Computed values

Cu on a grain-boundary Al site in L12 Al₃Sc (Σ11 symmetric tilt, plane (113), axis [1-10]), one segregated atom for every 1.11 nm² of boundary / RPBE (remark: not checked against measurements) / segregation energy at the most stable site, relative to a substitutional site in bulk Al₃Sc (negative = favorable segregation): 0.14 eV
S substituting for Sc at the coincidence interface of Al3Sc(111) with Ru(0001), one solute atom per 0.87 nm², matched at 3:13 surface cells, rotated by 16.1°, Ru strained by 2.7% and 2.7% / RPBE (remark: not checked against measurements; an idealized interface, with no sites tried inside the Ru) / segregation energy at the most stable site, relative to a substitutional site in bulk Al₃Sc (negative = favorable segregation): -1.21 eV
Sc substituting for Al at the coincidence interface of Al3Sc(111) with two sheets of graphene, 0.87 nm² of interface per antisite defect, lattices rotated 30° and matched at 3:16 surface cells, imposed graphene strains 1.8% and 1.8% / rev-vdW-DF2 (remark: not checked against measurements; an idealized interface, with no sites tried inside the graphene; the antisite atom relaxes over 1 Å off that site) / segregation energy at the most stable site, relative to a substitutional site in bulk Al₃Sc (negative = favorable segregation): -0.95 eV